Computed values

Compound  Symmetry  System  Method  Result
hexagonal AgNi₂Cu₃  P6/mmm  -  EAM (force field)  lowest optical phonon at the zone centre (negative if imaginary) -92.11 cm⁻¹
La2B  R-3m  -  DFT (PBEsol)  lowest optical phonon at the zone centre (negative if imaginary) 70.68 cm⁻¹
CdZn3Te4  P-4m2  +1.6% biaxial strain in the (001) plane, other dimensions held  DFT (PBEsol)  lowest optical phonon at the zone centre (negative if imaginary) 38.78 cm⁻¹
trigonal Zr₂SnS₂Se₄  P3m1  -1.2% strain applied along the [11-20] axis  rVV10  lowest optical phonon at the zone centre (negative if imaginary) 21.27 cm⁻¹
HgZn2SeTe2  Imm2  -0.5% uniaxial strain along [010]  PET-MAD-S 1.6+D3(BJ) (machine-learned potential)  lowest optical phonon at the zone centre (negative if imaginary) 31.22 cm⁻¹
niobium gallium carbide MAX phase  -  -0.75% biaxial strain parallel to (0001)  hybrid DFT (HSE06)  lowest optical phonon at the zone centre (negative if imaginary) 83.84 cm⁻¹
cubic ordered RbCl₀.₂₅Br₀.₇₅  Pm-3m  +1.2% strain applied along the [110] axis  hybrid DFT (HSE06)  lowest optical phonon at the zone centre (negative if imaginary) 33.55 cm⁻¹
orthorhombic Ti₂N₂O  Cmc2₁  -  GAM  lowest optical phonon at the zone centre (negative if imaginary) 117.9 cm⁻¹
trigonal SrNiSeO₆  P312  using the SrNiTeO₆ cell parameters  DFT (PBEsol)  lowest optical phonon at the zone centre (negative if imaginary) 108.9 cm⁻¹
cubic AlNbO₄ (aluminum niobate)  F-43m  using the GaNbO₄ cell parameters  MACE-MPA-0 (machine-learned potential)  lowest optical phonon at the zone centre (negative if imaginary) 132.7 cm⁻¹
layered hexagonal MgMoN₂  -  +1.6% biaxial strain parallel to (11-20)  DFT (PBEsol)  lowest optical phonon at the zone centre (negative if imaginary) 112.7 cm⁻¹; mean lattice thermal conductivity at 300 K 45.44 W/(m K); lattice thermal conductivity across the c axis at 300 K 56.60 W/(m K); lattice thermal conductivity along the c axis at 300 K 23.11 W/(m K); mean lattice thermal conductivity at 300 K with a single isotope of each element 53.71 W/(m K)
orthorhombic ordered Cd₀.₄Hg₀.₆S₀.₆Se₀.₄  Imm2  -1.2% biaxial strain parallel to (001)  DFT (PBEsol)  lowest optical phonon at the zone centre (negative if imaginary) 20.92 cm⁻¹